First-principles data

1. antimony interstitial in amorphous AlN, charge +1, mean over cells: r²SCAN (remark: a learned potential made the glass) Bader charge of Sb in the initial state of the migration 0.30 e, net spin moment at the initial site of the migration path 0.0 μB, nearest-neighbour distance of Sb in the initial state of migration 2.12 angstrom, lattice strain energy of the amorphous network before the migration jump 3.40 eV
2. cubic hafnium nitride in Fm-3m, vacancy-mediated migration of Sb, on N's site, paired with a vacancy of N: r²SCAN Bader charge on Sb in the most stable configuration -1.39 e, Sb magnetic moment in the lowest-energy configuration 0 μB, ground-state relaxation volume 22.8 Å3, nearest antimony-hafnium separation in the lowest-energy state 2.55 angstrom, nearest antimony-nitrogen separation in the lowest-energy state 3.17 angstrom